Simulation summary

Calculations on the gas-phase reaction Y(SiH3)3 → Y(SiH3)2 + SiH3 with a collision-limit estimate on CCSD(T)//PBE0-D3(BJ) (remark: not checked against measurements) yield a log10 of the upper-bound first-order rate constant (s⁻¹) in the high-pressure limit at 200 °C of -9.4, a log10 of the upper-bound first-order rate constant (s⁻¹) in the high-pressure limit at 300 °C of -4.7 and a log10 of the upper-bound first-order rate constant (s⁻¹) in the high-pressure limit at 400 °C of -1.5.
With a collision-limit estimate on ωB97M-V//PBE0-D3(BJ), we obtain for the gas-phase reaction V(SiH3)Cl3 → VCl3 + SiH3 (remark: not checked against measurements) a log10 of the upper-bound first-order rate constant (s⁻¹) in the high-pressure limit at 200 °C of 3.7, a log10 of the upper-bound first-order rate constant (s⁻¹) in the high-pressure limit at 300 °C of 6.2 and a log10 of the upper-bound first-order rate constant (s⁻¹) in the high-pressure limit at 400 °C of 8.0.
With a collision-limit estimate on PBE0-D3(BJ), we obtain for the gas-phase reaction [Zr(vinyl)4]2 → 2 Zr(vinyl)4 (remark: not checked against measurements; at the collision or kT/h limit) a log10 of the upper-bound first-order rate constant (s⁻¹) in the high-pressure limit at 300 °C of 13.1.
Calculations on the gas-phase reaction RhCl(PF3)2 → RhCl(PF3) + PF3 with a collision-limit estimate on ωB97M-V//PBE0-D3(BJ) (remark: not checked against measurements; unsure, as CCSD(T) disagrees; spin-orbit coupling is treated only roughly; a ground state's spin is unsure) yield a log10 of the upper-bound first-order rate constant (s⁻¹) in the high-pressure limit at 200 °C of -0.7 and a log10 of the upper-bound first-order rate constant (s⁻¹) in the high-pressure limit at 300 °C of 2.9.
With a collision-limit estimate on ωB97M-V//PBE0-D3(BJ), we obtain for the gas-phase reaction [Sc(SiH3)3]2 → 2 Sc(SiH3)3 (remark: not checked against measurements; unsure, as CCSD(T) disagrees) a log10 of the upper-bound first-order rate constant (s⁻¹) in the high-pressure limit at 200 °C of -15.5, a log10 of the upper-bound first-order rate constant (s⁻¹) in the high-pressure limit at 300 °C of -9.0 and a log10 of the upper-bound first-order rate constant (s⁻¹) in the high-pressure limit at 400 °C of -4.5.
Calculations on the gas-phase reaction Mn(C5Me5)2 → Mn(C5Me5) + C5Me5 with a collision-limit estimate on ωB97M(2)//PBE0-D3(BJ) (remark: not checked against measurements; the functionals disagree widely; far from the other functionals) yield a log10 of the upper-bound first-order rate constant (s⁻¹) in the high-pressure limit at 200 °C of -26.6, a log10 of the upper-bound first-order rate constant (s⁻¹) in the high-pressure limit at 300 °C of -18.2 and a log10 of the upper-bound first-order rate constant (s⁻¹) in the high-pressure limit at 400 °C of -12.4.
With a collision-limit estimate on CCSD(T)//PBE0-D3(BJ), we obtain for the gas-phase reaction AlCl2(OAc) → AlCl2 + OAc (remark: not checked against measurements; the program warned about an electronic state) a log10 of the upper-bound first-order rate constant (s⁻¹) in the high-pressure limit at 200 °C of -44.4, a log10 of the upper-bound first-order rate constant (s⁻¹) in the high-pressure limit at 300 °C of -33.2 and a log10 of the upper-bound first-order rate constant (s⁻¹) in the high-pressure limit at 400 °C of -25.4.
With a collision-limit estimate on PBE0-D3(BJ), we obtain for the gas-phase reaction Zn(acac)2(NH3) → Zn(acac)2 + NH3 (acac: acetylacetonato) (remark: not checked against measurements; at the collision or kT/h limit) a log10 of the upper-bound first-order rate constant (s⁻¹) in the high-pressure limit at 300 °C of 13.1.
With a collision-limit estimate on ωB97M(2)//PBE0-D3(BJ), we obtain for the gas-phase reaction Re(SiH3)(CO)5 → Re(CO)5 + SiH3 (remark: not checked against measurements) a log10 of the upper-bound first-order rate constant (s⁻¹) in the high-pressure limit at 200 °C of -15.1, a log10 of the upper-bound first-order rate constant (s⁻¹) in the high-pressure limit at 300 °C of -9.3 and a log10 of the upper-bound first-order rate constant (s⁻¹) in the high-pressure limit at 400 °C of -5.2.
With a collision-limit estimate on ωB97M(2)//PBE0-D3(BJ), we obtain for the gas-phase reaction W(CO)5(NH3) → W(CO)5 + NH3 (remark: not checked against measurements) a log10 of the upper-bound first-order rate constant (s⁻¹) in the high-pressure limit at 200 °C of 1.4, a log10 of the upper-bound first-order rate constant (s⁻¹) in the high-pressure limit at 300 °C of 4.1 and a log10 of the upper-bound first-order rate constant (s⁻¹) in the high-pressure limit at 400 °C of 6.0.
With a collision-limit estimate on PBE0-D3(BJ), we obtain for the gas-phase reaction TaCl3(NMe2)2 → TaCl3(NMe2) + NMe2 (remark: not checked against measurements) a log10 of the upper-bound first-order rate constant (s⁻¹) in the high-pressure limit at 400 °C of -2.5.
With a collision-limit estimate on ωB97M(2)//PBE0-D3(BJ), we obtain for the gas-phase reaction Hf(OMe)4 → Hf(OMe)3 + OMe (remark: not checked against measurements) a log10 of the upper-bound first-order rate constant (s⁻¹) in the high-pressure limit at 200 °C of -33.5, a log10 of the upper-bound first-order rate constant (s⁻¹) in the high-pressure limit at 300 °C of -24.1 and a log10 of the upper-bound first-order rate constant (s⁻¹) in the high-pressure limit at 400 °C of -17.5.
Calculations on the gas-phase reaction W(SiMe3)Cl5 → WCl5 + SiMe3 with a collision-limit estimate on ωB97M(2)//PBE0-D3(BJ) (remark: not checked against measurements; spin-orbit coupling is treated only roughly) yield a log10 of the upper-bound first-order rate constant (s⁻¹) in the high-pressure limit at 200 °C of 2.3.
With a collision-limit estimate on r2SCAN-D4//PBE0-D3(BJ), we obtain for the gas-phase reaction LaCp2(NEtMe) → LaCp2 + NEtMe (remark: not checked against measurements) a log10 of the upper-bound first-order rate constant (s⁻¹) in the high-pressure limit at 200 °C of -14.2, a log10 of the upper-bound first-order rate constant (s⁻¹) in the high-pressure limit at 300 °C of -8.1 and a log10 of the upper-bound first-order rate constant (s⁻¹) in the high-pressure limit at 400 °C of -3.9.
With a collision-limit estimate on r2SCAN-D4//PBE0-D3(BJ), we obtain for the gas-phase reaction Ir(iPr-amd)3 → Ir(iPr-amd)2 + iPr-amd (iPr-amd: N,N'-diisopropylacetamidinato) (remark: not checked against measurements) a log10 of the upper-bound first-order rate constant (s⁻¹) in the high-pressure limit at 200 °C of -6.7, a log10 of the upper-bound first-order rate constant (s⁻¹) in the high-pressure limit at 300 °C of -1.3 and a log10 of the upper-bound first-order rate constant (s⁻¹) in the high-pressure limit at 400 °C of 2.4.
With a collision-limit estimate on CCSD(T)//PBE0-D3(BJ), we obtain for the gas-phase reaction Ag(iPr-amd) → Ag + iPr-amd (iPr-amd: N,N'-diisopropylacetamidinato) (remark: not checked against measurements) a log10 of the upper-bound first-order rate constant (s⁻¹) in the high-pressure limit at 300 °C of -1.7 and a log10 of the upper-bound first-order rate constant (s⁻¹) in the high-pressure limit at 400 °C of 1.1.
Calculations on the gas-phase reaction Mo(PF3)6 → Mo(PF3)5 + PF3 with a collision-limit estimate on ωB97M(2)//PBE0-D3(BJ) (remark: not checked against measurements) yield a log10 of the upper-bound first-order rate constant (s⁻¹) in the high-pressure limit at 200 °C of -0.1.
Calculations on the gas-phase reaction HfCpCl3 → HfCl3 + Cp with a collision-limit estimate on CCSD(T)//PBE0-D3(BJ) (remark: not checked against measurements) yield a log10 of the upper-bound first-order rate constant (s⁻¹) in the high-pressure limit at 200 °C of -28.7, a log10 of the upper-bound first-order rate constant (s⁻¹) in the high-pressure limit at 300 °C of -20.3 and a log10 of the upper-bound first-order rate constant (s⁻¹) in the high-pressure limit at 400 °C of -14.5.
Calculations on the gas-phase reaction Ti(NMe2)(OMe)3 → Ti(OMe)3 + NMe2 with a collision-limit estimate on CCSD(T)//PBE0-D3(BJ) (remark: not checked against measurements) yield a log10 of the upper-bound first-order rate constant (s⁻¹) in the high-pressure limit at 200 °C of -13.3, a log10 of the upper-bound first-order rate constant (s⁻¹) in the high-pressure limit at 300 °C of -7.5 and a log10 of the upper-bound first-order rate constant (s⁻¹) in the high-pressure limit at 400 °C of -3.4.
With a collision-limit estimate on ωB97M-V//PBE0-D3(BJ), we obtain for the gas-phase reaction Hf(NHMe)(OMe)3 → Hf(OMe)3 + NHMe (remark: not checked against measurements) a log10 of the upper-bound first-order rate constant (s⁻¹) in the high-pressure limit at 200 °C of -24.4, a log10 of the upper-bound first-order rate constant (s⁻¹) in the high-pressure limit at 300 °C of -16.7 and a log10 of the upper-bound first-order rate constant (s⁻¹) in the high-pressure limit at 400 °C of -11.3.
Calculations on the gas-phase reaction HfH(OMe)3 → Hf(OMe)3 + H with a collision-limit estimate on r2SCAN-D4//PBE0-D3(BJ) (remark: not checked against measurements) yield a log10 of the upper-bound first-order rate constant (s⁻¹) in the high-pressure limit at 200 °C of -18.2, a log10 of the upper-bound first-order rate constant (s⁻¹) in the high-pressure limit at 300 °C of -12.0 and a log10 of the upper-bound first-order rate constant (s⁻¹) in the high-pressure limit at 400 °C of -7.6.
With a collision-limit estimate on CCSD(T)//PBE0-D3(BJ), we obtain for the gas-phase reaction Zr(SiH3)4 → Zr(SiH3)3 + SiH3 (remark: not checked against measurements) a log10 of the upper-bound first-order rate constant (s⁻¹) in the high-pressure limit at 300 °C of -2.8 and a log10 of the upper-bound first-order rate constant (s⁻¹) in the high-pressure limit at 400 °C of 0.3.
Calculations on the gas-phase reaction Hf(OMe)3(OEt) → Hf(OMe)3 + OEt with a collision-limit estimate on ωB97M-V//PBE0-D3(BJ) (remark: not checked against measurements) yield a log10 of the upper-bound first-order rate constant (s⁻¹) in the high-pressure limit at 200 °C of -33.4, a log10 of the upper-bound first-order rate constant (s⁻¹) in the high-pressure limit at 300 °C of -24.0 and a log10 of the upper-bound first-order rate constant (s⁻¹) in the high-pressure limit at 400 °C of -17.4.
Calculations on the gas-phase reaction Ga(OAc)3 → Ga(OAc)2 + OAc with a collision-limit estimate on CCSD(T)//PBE0-D3(BJ) (remark: not checked against measurements; the program warned about an electronic state) yield a log10 of the upper-bound first-order rate constant (s⁻¹) in the high-pressure limit at 200 °C of -30.2, a log10 of the upper-bound first-order rate constant (s⁻¹) in the high-pressure limit at 300 °C of -21.3 and a log10 of the upper-bound first-order rate constant (s⁻¹) in the high-pressure limit at 400 °C of -15.1.